An I atom (bonded to 2 Ni of the surface) of reacted TiI4 (split into I2Ti (on Ni and Si), I (on Si) and I (on Ni)) on pristine NiSi(010) in the Pnma setting with b as the smallest lattice parameter (coverage 0.89 per nm²) was studied in r2SCAN+rVV10 (remark: the thin slab distorts; the surface is metastable, as it has a lower form; other products may be lower), where its shortest I–Ni bond length to the surface equals 2.58 Å, its maximum bond length r_max(I–Ni_surf) equals 2.64 Å and its Δz above the uppermost heavy atom of the adsorbate-free surface equals 2.3 Å.